DFT results

1. free-standing (001) slab of polar orthorhombic (Pca21) ZrO₂ with 6 cation layers, c as the polar axis, each termination takes up 2 H₂O per cell of area 27 Å², terminations named for their as-cleaved polarity: LDA on r2SCAN+rVV10 geometries (remark: the same calculation in r2SCAN+rVV10 missed its lab check; the film left that phase as it relaxed, and what it became depends on the search; rough, as the bare film leaves this phase) reaction energy per H₂O taken up by the bare film (negative if exothermic) -2.104 eV